{"formula": "AlB2As3", "sg": "I-4m2", "case": "under 10 GPa pressure", "xc": "DFT (PBEsol)", "remark": "doubtful: two programs disagree under PBEsol", "mean lattice thermal conductivity at 300 K [W/(m K)]": 74.97, "lattice thermal conductivity across the c axis at 300 K [W/(m K)]": 89.69, "lattice thermal conductivity along the c axis at 300 K [W/(m K)]": 45.53, "mean lattice thermal conductivity at 300 K with a single isotope of each element [W/(m K)]": 75.93}
{"formula": "MgGa2SiN4", "sg": "Pmm2", "xc": "PET-MAD-S 1.6 (machine-learned potential)", "mean lattice thermal conductivity at 300 K [W/(m K)]": 62.90, "mean lattice thermal conductivity at 300 K with a single isotope of each element [W/(m K)]": 67.11}
{"formula": "In2GaN3", "sg": "P-3m1", "case": "under 5 GPa pressure", "xc": "PET-MAD-S 1.6 (machine-learned potential)", "mean lattice thermal conductivity at 300 K [W/(m K)]": 6.066, "lattice thermal conductivity across the c axis at 300 K [W/(m K)]": 5.697, "lattice thermal conductivity along the c axis at 300 K [W/(m K)]": 6.803, "mean lattice thermal conductivity at 300 K with a single isotope of each element [W/(m K)]": 6.077}
{"formula": "chalcopyrite cadmium silicon diarsenide", "sg": "I-42d", "xc": "PET-OMat-S+D3(BJ) (machine-learned potential)", "mean lattice thermal conductivity at 300 K [W/(m K)]": 5.762, "lattice thermal conductivity across the c axis at 300 K [W/(m K)]": 6.036, "lattice thermal conductivity along the c axis at 300 K [W/(m K)]": 5.214, "mean lattice thermal conductivity at 300 K with a single isotope of each element [W/(m K)]": 5.844}
{"formula": "MgAs2", "sg": "I4122", "case": "sheared by +3.6% between the [110] and [001] axes", "xc": "PET-OMat-S+D3(BJ) (machine-learned potential)", "mean lattice thermal conductivity at 300 K [W/(m K)]": 3.222, "lattice thermal conductivity across the c axis at 300 K [W/(m K)]": 2.669, "lattice thermal conductivity along the c axis at 300 K [W/(m K)]": 4.329, "mean lattice thermal conductivity at 300 K with a single isotope of each element [W/(m K)]": 3.240}
{"formula": "InGa5As6", "sg": "Pmm2", "xc": "PET-OMat-S (machine-learned potential)", "mean lattice thermal conductivity at 300 K [W/(m K)]": 15.47, "mean lattice thermal conductivity at 300 K with a single isotope of each element [W/(m K)]": 15.61}
{"formula": "ordered In0.375Al0.625P0.75As0.25", "sg": "R3m", "xc": "r2SCAN meta-GGA", "remark": "doubtful", "mean lattice thermal conductivity at 300 K [W/(m K)]": 24.36, "lattice thermal conductivity along the c axis at 300 K [W/(m K)]": 11.18, "mean lattice thermal conductivity at 300 K with a single isotope of each element [W/(m K)]": 24.40}
{"formula": "KLiCdS2", "sg": "P3m1", "xc": "r2SCAN meta-GGA", "mean lattice thermal conductivity at 300 K [W/(m K)]": 2.650, "lattice thermal conductivity across the c axis at 300 K [W/(m K)]": 2.978, "lattice thermal conductivity along the c axis at 300 K [W/(m K)]": 1.993, "mean lattice thermal conductivity at 300 K with a single isotope of each element [W/(m K)]": 2.673}